According to rev-vdW-DF2, SiF-covered Ni/Si-terminated NiSi(111) (surface cell area 1.16 nm²) (remark: at best metastable in rev-vdW-DF2; lies above a mixture of thinner and denser layers in rev-vdW-DF2) has a work function (12.1 per nm²) of 6.48 eV and a mean Bader charge per adsorbate (12.1 per nm²) of 0.09 e. According to PBE0-D3(BJ)//ωB97X-D3(BJ), the gas-phase ion-pair formation e⁻ + SiCl2(NMe2) → SiCl2⁻ + NMe2⁺ + e⁻ (remark: not checked against measurements; a ground state's spin is unsure; the ion is taken intact, though it has a lower isomer) has a thermochemical threshold energy at 0 K of 9.71 eV. At the r²SCAN+rVV10 level, the reaction O-H* + SiH2(NHtBu)2 → O-SiH2(NHtBu)* + tBuNH2 (first ligand exchange) on hydroxylated (0001) surface of α-Al2O3 with a bridging OH density of 15.3 nm⁻² (1.37 nm² surface cell) shows a length of the new Si-O bond in the product of 1.62 Å. At the r²SCAN + one-dimensional multiphonon theory with HSE06 coupling level, arsenic substituting for gallium in GaN (gallium(III) nitride) (overall spin moment 0 μB when the defect charge is +2, 1 μB when it is +1) (remark: one charge is never the lowest (negative U); from an extrapolated curve; near or past the s-wave limit, so it only shows fast capture; such values missed their lab check badly, and real capture can be far faster) shows a direct multiphonon capture cross-section at 300 K (electron capture at charge +2) of 5.1e-15 cm². According to r²SCAN+rVV10, the O_N substitutional defect in freestanding single-layer β-ZrNCl (remark: a shallow level, mostly set by the cell's size; depends on the cell's size; such values missed their lab check) has a transition level above valence band (+1/0) of 1.86 eV, a transition level below conduction band (+1/0) of 0.33 eV and a transition level relative to the vacuum level (+1/0) of -5.08 eV. According to HSE06-D3(BJ)//r²SCAN+rVV10, the etch step *AlF2 + HCl(g) → *AlF2-Cl + H (on 1 N) (HCl splitting its H-Cl bond) on AlN(0001), with three F for every four top Al atoms (1.00 nm² surface cell) (remark: not checked against measurements; a higher saddle may lie on the way; a lower path may exist; the polar slab has an unscreened field; the saddle covers only a later part of the step) has an activation barrier (from the adsorbed state) of 1.40 eV and a transition-state energy (relative to the separated reactants) of 0.08 eV. At the r2SCAN level, single Ti atom adsorbed on the fcc Ir(111) surface in each periodic cell (surface cell area 102 Å²) shows a mean Ir-Ti bond length between added atoms and the substrate of 2.37 Å. At the B2GP-PLYP-D3(BJ)//ωB97X-D3(BJ) level, the gas-phase dissociative electron attachment e⁻ + CoCp(CNMe) → CoCp⁻ + CNMe (CNMe: methyl isocyanide) (remark: not checked against measurements; a structure keeps a stray imaginary mode) shows a thermochemical threshold energy at 0 K of 1.45 eV. At the transition-state theory with Eckart tunneling on ωB97M-V//ωB97X-D3(BJ) level, the homogeneous gas-phase silylation step InF3 + SiH4 → In(SiH3)F2 + HF (remark: not checked against measurements) shows a log10 of the rate constant in cm³ molecule⁻¹ s⁻¹ (100 °C, high-pressure limit) of -24.4, a log10 of the rate constant in cm³ molecule⁻¹ s⁻¹ (200 °C, high-pressure limit) of -21.9, a log10 of the rate constant in cm³ molecule⁻¹ s⁻¹ (300 °C, high-pressure limit) of -20.2 and a log10 of the rate constant in cm³ molecule⁻¹ s⁻¹ (400 °C, high-pressure limit) of -18.9. At the PBE0-D3(BJ)//ωB97X-D3(BJ) level, the gas-phase ion-pair formation e⁻ + MoCl4(PMe3)2 → MoCl3(PMe3)2⁺ + Cl⁻ + e⁻ (remark: not checked against measurements) shows a thermochemical threshold energy at 0 K of 5.60 eV. At the r²SCAN+rVV10 level, rock salt AlN with Yb on 8.33% of the cation sites (stress-free, one quasi-random Al44Yb4N48 cell) shows a mean Bader charge of Al of 2.54 e, a mean Bader charge of Yb of 1.92 e and a mean Bader charge of N of -2.48 e. At the PBE0-D3(BJ)//ωB97X-D3(BJ) level, the gas-phase ion-pair formation e⁻ + (SiMe2OMe)2O → CH3Si(O)(CH3)OCH3⁻ + SiMe2(OMe)⁺ + e⁻ (parent molecule: 1,3-dimethoxytetramethyldisiloxane) (remark: not checked against measurements) shows a thermochemical threshold energy at 0 K of 8.88 eV. According to HSE06-D3(BJ)//r²SCAN+rVV10, the reaction C6H11O* + H2O → C6H12O + OH* at a full inhibitor layer of 3-hexyne (bound by hexyne + H* → C6H11*; 2.8 per nm²) on Cu2O(100) with 5.6 bridging OH per nm² (a model of copper's native oxide) (1.43 nm² cell) (remark: r2SCAN+rVV10 missed its lab check on layers' densities and losses; the reference surface relaxed to a lower form) has a transition-state energy (relative to the separated reactants) of 0.43 eV, a reaction energy (from the separated reactants to the adsorbed products) of 0.30 eV, a reaction energy (from the separated reactants to the separated products) of 0.36 eV and a desorption energy of the gaseous product of 0.06 eV. At the ωB97M-V//ωB97X-D3(BJ) level, the process WClBr(g) + e⁻ → WCl(g) + Br⁺(g) + 2e⁻ (remark: not checked against measurements; a ground state's spin is unsure) shows a thermochemical threshold energy at 0 K of 15.56 eV. At the transition-state theory on optB88-vdW//r²SCAN+rVV10 level, the reaction F* + BuSH → SBu* + HF (BuSH = butanethiol) on fluorine-functionalized amorphous HfO2 at a coverage of 6.7 F/nm² (A = 1.19 nm², P = 10 Pa) (remark: not checked against measurements; one patch of a glass that a learned potential made; other bonds change too; the slab has a lower form) shows a Arrhenius activation energy of desorption of the gaseous product (250 °C) of 1.13 eV and a log10 of the rate constant of desorption of the gaseous product in s⁻¹ (250 °C) of 5.3. According to ωB97M-V//ωB97X-D3(BJ), gaseous In(hfac) (name: (hexafluoroacetylacetonato)indium) has a C 2p share of the orbital emptied by vertical ionization of 56 %, a O 2p share of the orbital emptied by vertical ionization of 38 % and a root-mean-square radius of the orbital emptied by vertical ionization of 1.7 Å.